DFT-PBEsol run on In2GaScSb4 in P3m1 finished: density = 5.186 g/cm³, mean distance to the nearest neighbour = 2.763 Å, lattice constant a = 4.522 Å, lattice constant c = 15.03 Å, mean distance from the Sb site to its 4 nearest neighbours = 2.787 Å